Computed values

When Mn4Si7 (P-4c2) (no spin) is calculated with r2SCAN meta-GGA, the density is 5.20 g/cm3, the E_coh is 4.16 eV per atom and the DOS at E_F is 0.849 per eV per atom. Experimentally, Mn4Si7 (tetragonal Mn4Si7 type, P-4c2) has a density of 5.186 g/cm³.

We ran r2SCAN meta-GGA on calcium iron tantalum nitride (Ca2Fe2TaN5) (P2_1/c) and found that its density is 5.25 g/cm3, its decomposition energy ΔE_d (compound minus competing phases) is 55 meV per atom and its E_coh is 5.43 eV per atom.

When ThFeAsN (P4/nmm) is calculated with r2SCAN meta-GGA, the density is 8.63 g/cm3, the decomposition energy ΔE_d (compound minus competing phases) is -95 meV per atom and the E_coh is 5.82 eV per atom.

We ran HSE06 hybrid DFT on B5 Mo1 O20 Ta3 W1 (I4_1md) and found that its density is 7.54 g/cm3 and its decomposition energy ΔE_d (compound minus competing phases) is 48 meV per atom.

We ran r2SCAN+rVV10 on WAl2As4 (P1) and found that its density is 6.31 g/cm3, its decomposition energy ΔE_d (compound minus competing phases) is 256 meV per atom, its E_coh is 4.15 eV per atom and its DOS at E_F is 0.10 per eV per atom.

When scandium tungsten telluride (Sc2WTe5) (P1) is calculated with r2SCAN+rVV10, the density is 6.66 g/cm3, the decomposition energy ΔE_d (compound minus competing phases) is 48 meV per atom, the E_coh is 4.56 eV per atom and the DOS at E_F is 0.27 per eV per atom.

We ran r2SCAN meta-GGA on scandium molybdenum nitride (ScMoN2) (Fd-3m) (non-spin-polarized) and found that its density is 6.71 g/cm3, its E_coh is 6.10 eV per atom and its DOS at E_F is 0.378 per eV per atom.

We ran r2SCAN meta-GGA on Ge2 Si1 (Imma) and found that its density is 4.38 g/cm3, its decomposition energy ΔE_d (compound minus competing phases) is 8 meV per atom and its E_coh is 4.13 eV per atom.